Simulation summary

When a Ga atom (neighbours O at 1.83, 1.84, 1.85 and 1.88 Å; nearest metal Ga at 3.06 Å; 2.33 Å from the defect) at interstitial H (charge +1; as a hydroxyl; nearest metals Ga at 2.3 Å, In at 2.8 Å, In at 2.9 Å, In at 3.2 Å and In at 3.3 Å) in amorphous InGaZnO4 of low density (5.53 g/cm³) is calculated with r2SCAN (remark: such values missed their lab check; a learned potential made the glass), the quadrupole coupling C_Q of ⁷¹Ga is 8.9 MHz and the field-gradient asymmetry η is 0.39.
We ran LAK on r2SCAN geometries on a Ga atom (bonded to 4 O; 2.86 Å from the defect) at an O vacancy holding two H (charge 0; as two H on metals; the missing O was bonded to 3 Ga; nearest metals Ga at 1.7 Å, Ga at 1.9 Å, Ga at 2.1 Å, Ga at 2.9 Å and Ga at 3.2 Å) in amorphous Ga2O3 (a-Ga2O3) (remark: such values missed their lab check; a learned potential made the glass) and found that its quadrupole coupling C_Q of ⁷¹Ga is 25.6 MHz.